Calculations on Nd3MnBi5 (P63/mcm) with r2SCAN+rVV10 yield a ρ of 9.86 g/cm³, an energy relative to competing phases of 76 meV atom⁻¹ and a N(E_F) of 0.37 per eV per atom.
Calculations on cubic Ba6 Ce1 O8 (100) (Fm-3m, #225) with r2SCAN yield a surface energy σ of 0.46 J m⁻².
Calculations on orthorhombic Ca1 O11 Zr5 (Cmcm, #63) with r2SCAN yield a ΔE_f of -3.62 eV/atom.
With an independent-particle absorption spectrum (r2SCAN, shifted to HSE06's gap), we obtain for wurtzite magnesium selenide (P6_3mc, #186) a computed absorption onset offset E_onset − E_g of 0.07 eV, a Δn(589 nm) of 0.021 and a 589 nm refractive index of 2.16. Experimentally, MgSe (phase not stated) has a refractive index of 2.42 (at 589 nm).
Calculations on Ca2RhPtP2 (Pmc21) with the Boltzmann equation for a metal (on r2SCAN's electron-phonon coupling, with PBEsol's spin-orbit correction) yield an electron λ_mfp (300 K, r2SCAN, any SOC correction applied) of 2.1 nm, a phonon-limited electrical resistivity at 300 K of 113.51 μΩ·cm, a ρ(300 K) for 8 nm × 8 nm wire (r2SCAN, SOC-corrected where applicable) of 82.5 μΩ·cm, a r2SCAN Drude scattering time τ of electrons at 300 K, including any SOC correction of 6.7 fs, a ρ_max/ρ_min over directions (r2SCAN, SOC-corrected where applicable) of 2.81 and a phonon-limited resistivity at 300 K along the most conductive direction (r2SCAN, with any spin-orbit correction) of 71.56 μΩ·cm.
Calculations on cubic Pd5 Se8 (F-43m, #216) with Meep, on r2SCAN+rVV10 yield an ER of the wire-grid polarizer (WGP) at 193 nm of 23.5 dB and a wire-grid polarizer transmittance at 193 nm of 32 %.
Calculations on orthorhombic Cr4 Cu3 Se8 (Imm2, #44) with r2SCAN yield a ρ of 5.84 g/cm³, an energy relative to competing phases of 19 meV atom⁻¹, an atomization energy per atom of 3.70 eV/atom and a N(E_F) of 0.30 per eV per atom.
Calculations on Sc8As4S3 (C2/m) with r2SCAN yield a shear modulus of 59 GPa and a modulus of elasticity of 144 GPa.
With HSE06 with independent particles, at long wavelengths, we obtain for 2H-CuAlO2 (P63/mmc) a HSE06 independent-particle birefringence in the long-wavelength limit of 0.232 and a long-wavelength refractive index (HSE06-IPA) of 2.06.
Calculations on tetragonal Rh5 Ta1 Ti6 (106) (P4/mmm, #123) with r2SCAN yield a WF of 4.33 eV.
With Boltzmann equation in the hybrid HSE06, we obtain for tetragonal Au2 Ca1 O4 (I4_1/amd, #141) a relative weight of the Wigner coherence term in κ_lat at 300 K (BTE with the HSE06 hybrid functional) of 4.47 %, a lattice thermal conductivity anisotropy ratio κ_max/κ_min at 300 K (BTE, HSE06) of 13.15, a smallest eigenvalue of κ_lat (HSE06, phonon BTE, T = 300 K) of 1.11 W/m·K, a mode-averaged phonon linewidth normalized by frequency at 300 K with the HSE06 hybrid functional of 1.6 % and a Tr(κ_ph)/3 at 300 K at the HSE06 level of 10.07 W/m·K.
With r2SCANh, of the electrons alone, at long wavelengths, we obtain for orthorhombic Ca1 Ge2 O5 (Pbam, #55) a double refraction of 0.090 and an index of refraction (n) of 1.870.